{"formula": "B2 TiBe", "case": "r2SCAN-relaxed structure", "xc": "PBEsol + Boltzmann transport with a constant relaxation time", "remark": "the same calculation in r2SCAN missed its lab check on Hall coefficients for a constant mean free path", "initial slope dρ_H/dB of the ordinary Hall resistivity at 295 K (negative if electron-like) [×10⁻¹⁰ m³/C]": 5.33}
{"formula": "amorphous Al2O3 on bixbyite In2O3(001)", "case": "In atom (bonded to 6 O at 2.13 to 2.22 Å; 6.2 Å into the bixbyite In2O3 from the interface) in a stack", "xc": "r2SCAN ΔSCF on HSE06 geometries", "remark": "atoms' shifts narrowly missed their lab check; one small model of the interface", "core-level In 3d binding-energy shift (relative to the mean line inside the bixbyite In2O3) [eV]": 0.00}
{"formula": "cubic zinc-blende GaN with 33.3% of the cations substituted by Sc", "case": "fully relaxed, single Ga₃₂Sc₁₆N₄₈ SQS", "xc": "r2SCAN", "remark": "not checked against measurements", "ΔE relative to wurtzite [meV per formula unit]": 29.5}
{"formula": "gaseous SiClI⁺", "case": "doublet, cation of: chloroiodosilylene", "xc": "ωB97X-D3(BJ)", "Hirshfeld charge on Si [e]": 0.56, "Hirshfeld charge on Cl [e]": 0.11, "Hirshfeld charge on I [e]": 0.32, "Hirshfeld ρ_s(Si)": 0.60, "Hirshfeld ρ_s(Cl)": 0.13, "Hirshfeld ρ_s(I)": 0.26}